amorphous HfO2 with 6.7 OH per nm², tetrakis(dimethylamido)hafnium adsorbed on a full inhibitor layer of (dimethylamino)dimethyl(3,3,3-trifluoropropyl)silane (bound by SiMe2(C2H4CF3)(NMe2) + H* → SiC5H10F3* + C2H7N; 1.7 per nm²), less one molecule per cell,, 1.19 nm² cell by r2SCAN+rVV10 (remark: one patch of a glass that a learned potential made) => closest approach of the molecule's N to any surface H atom 1.73 Å, elevation of the precursor's Hf above the highest non-hydrogen atom of the undisturbed layer -1.6 Å, net Bader charge on the adsorbed molecule 0.11 e
amorphous MoO<sub>3</sub> with 4.1 OH/nm² (model of the native oxide on Mo), tetrakis(dimethylamido)hafnium adsorbed on a full inhibitor layer of pyridine (bound by pyridine → C5H4N* + H*; 2.0 per nm²), 1.46 nm² cell by r2SCAN+rVV10 (remark: one patch of a glass that a learned potential made) => closest approach of the molecule's N to any surface H atom 1.65 Å, elevation of the precursor's Hf above the highest non-hydrogen atom of the undisturbed layer 0.5 Å, net Bader charge on the adsorbed molecule 0.11 e